DFT results

1. ferroelectric Pca2_1 ZrO2(001) film sandwiched between O-terminated RuO2(100) electrodes under short-circuit conditions, 8 cation planes thick, rutile RuO2 strained to fit the film, abrupt single-domain model, polarization counted from cubic fluorite, polarized from bottom to top, with one O moved from the film's outermost layer into the electrode at the top interface, one per 80 Å², neutral cell: r2SCAN+rVV10 (remark: not checked against measurements; an electrode reconstructed; the film's middle turned into the tetragonal phase) distance between the vacant site and its nearest Zr neighbour in the relaxed structure 2.09 Å, distance between the vacant site and its nearest Ru neighbour in the relaxed structure 2.21 Å, distance between the vacant site and its nearest O neighbour in the relaxed structure 2.23 Å, relaxed O–Ru nearest-neighbor distance of the moved O 1.88 Å, distance from the moved O to the nearest O (after relaxation) 2.15 Å